Calculated properties

r2SCAN on HSE06 geometries run on IGZO (InGaZnO₄) [P2/m], pair made of the F interstitial and W at the In position, Ga and Zn ordered in rows, charge +1, spin 1/2, on the In site with 6 O at a mean 2.19 Å, about Cs symmetry, nucleus: Zn with 4 O at 1.96 to 2.05 Å, 3.52 Å from the atom with the most spin, mean of 2 alike (remark: sensitive to the k-mesh) finished: quadrupole coupling eQVzz/h of ⁶⁷Zn = 10.7 MHz, net spin on the atom (in its Voronoi cell) = 0.001 electrons
r²SCAN run on cubic indium sesquioxide, pair made of a vacancy on the In sublattice and Sn at the In position, on In bonded to 6 O at 2.18 Å on average and In bonded to 6 O at 2.19 Å on average, magnetization 1 μB per cell at charge +1 and 0 μB per cell at charge 0 (remark: one charge is never the lowest (negative U); a lower electronic state was found; such values missed their lab check) finished: relaxation energy (charge +1, from the geometry of charge 0) = 0.99 eV, Huang Rhys factor (charge +1, from the geometry of charge 0) = 30, effective phonon energy (charge +1, along the +1/0 configuration coordinate) = 29 meV, relaxation energy (charge 0, from the geometry of charge +1) = 1.21 eV, Huang Rhys factor (charge 0, from the geometry of charge +1) = 38, effective phonon energy (charge 0, along the +1/0 configuration coordinate) = 29 meV
r2SCAN on r2SCAN+rVV10 geometries run on hydroxylated monoclinic HfO2(-111), with 2.3 terminal OH and 2.3 bridging OH per nm², C atom (bonded to 3 H and Si; C-Si 1.85 Å) of intact adsorbed SiMe2Cl2, coverage 0.76 per nm² (remark: partly dissociated, with a bond stretched by over 18%; at best metastable, as a reacted form is lower) finished: Bader charge of C (ground state) = -0.76 e, Bader charge of C (with the core hole, counting its charge) = -1.42 e, adsorbate's gain of Bader electrons with the core hole (which overstates the charge transfer) = 0.12
binary-encounter-Bethe (BEB) theory on G0W0 levels//ωB97X-D3(BJ) run on gaseous Al(OH)(Me-amd)2, name: bis(N,N'-dimethylacetamidinato)(hydroxo)aluminium (remark: this method missed its lab check) finished: peak total electron-impact ionization cross section = 37.1 Å²
PBEsol run on wurtzite gallium(III) nitride, Fe interstitial migration, path: the lowest for long-range travel within one plane, charge +1 (remark: not checked against measurements) finished: migration barrier = 0.92 eV
transition-state theory on HSE06-D3(BJ)//r2SCAN+rVV10 run on otherwise pristine AlAs(110) surface, reaction AsH3(g) + Cl* → AsH2* + HCl(g) (exchange with a surface group; the molecule's H atom bonds to the surface group's Cl atom, and the rest of the molecule stays on the surface) at a surface Al atom, one As neighbour carrying H, 1.36 nm² slab cell (remark: not checked against measurements; the barrier may be largely the molecule's release from another site; the products lie above the transition state; the saddle may be that of another motion) finished: log10 of the rate of crossing the barrier in s⁻¹ (from the gas at 1 Torr, per free site, 400 °C) = -2.9, log10 of the rate of crossing the barrier in s⁻¹ (from the gas at 1 Torr, per free site, 550 °C) = -1.8, log10 of the rate of crossing the barrier in s⁻¹ (from the gas at 1 Torr, per free site, 700 °C) = -1.1, log10 of the rate constant of crossing the barrier in s⁻¹ (from the adsorbed state, 400 °C) = -1.2, log10 of the rate constant of crossing the barrier in s⁻¹ (from the adsorbed state, 550 °C) = 1.4, log10 of the rate constant of crossing the barrier in s⁻¹ (from the adsorbed state, 700 °C) = 3.1
RPBE//rev-vdW-DF2 run on the reaction Al(CH3)3* → Al(CH3)2* + CH3* on Al/Cu-terminated η2-CuAl(001) (axes b < c < a) (remark: this method puts whole depositions too far uphill) finished: reaction energy (each species adsorbed separately) = -0.28 eV
r2SCAN ΔSCF on r2SCAN+rVV10 geometries run on hydroxylated monoclinic ZrO2(-111), with 4.5 bridging OH per nm², O atom (bonded to C, and to Zr of the surface) of intact adsorbed acetone, coverage 0.75 per nm² (remark: not checked against measurements; a bond of the surface opens) finished: core-level O 1s binding-energy shift (relative to O bonded to C in gaseous acetone) = -2.51 eV, initial-state part of the O 1s shift (relative to O bonded to C in gaseous acetone) = -0.40 eV, final-state (screening) part of the O 1s shift (relative to O bonded to C in gaseous acetone) = -2.11 eV
r²SCAN run on amorphous 1:3:6 indium-gallium-zinc oxide, O atom (bonded to 2 Ga and 2 Zn; 3.06 Å from the defect) at an O vacancy with one H 3.6 Å away (charge -1; as H on metal; the missing O was bonded to 4 Zn; the metals nearest to the vacant site are Zn at 1.6 Å, In at 1.6 Å, Zn at 1.9 Å, Zn at 3.3 Å and Zn at 3.5 Å) (remark: such values missed their lab check; a learned potential made the glass; metals trap two of the electrons, and in HSE06 such forms are almost never as stable as charge +1; the sign means little, as η is near 1) finished: quadrupole coupling C_Q of ¹⁷O = -3.30 MHz, field-gradient asymmetry η = 0.94
RPBE on r2SCAN+rVV10 geometries run on short-circuited TiN(111)/AlN(0001)/TiN(111) capacitor with a wurtzite film and Ti-terminated electrodes, 8 cation planes thick, rock-salt TiN strained to fit the film, abrupt single-domain model, with 2/3 N added for each outermost cation at its top interface, polarized toward the top interface (remark: not checked against measurements; sensitive to spin in the reference capacitor) finished: shift of the top interface's electron barrier from the stoichiometric interface's = 0.45 eV
r2SCAN+rVV10 run on H-Ge(111) surface with each top Ge atom singly terminated, etch step Cl2(g) → Cl (on a further Ge) + Cl (on a further Ge), with the surface's Ge-Ge and Ge-Ge parted, and Ge-H formed (the first reaction of Cl2 near the Ge-Ge back bond of (*Ge)GeCl3; once the site has reacted with 2 HCl), 1.25 nm² surface cell finished: change in the cell's outward dipole (at the transition state, from the surface before the step) = -0.60 e Å, change in the cell's outward dipole (with the products adsorbed, from the surface before the step) = -0.14 e Å
LAK on r2SCAN geometries run on amorphous ternary oxide containing indium and gallium in a mole ratio of 2 to 1, O atom (bonded to 3 In at 2.06 to 2.15 Å), no defects, quench #6 (remark: such values missed their lab check; a learned potential made the glass) finished: quadrupole coupling C_Q of ¹⁷O = 3.50 MHz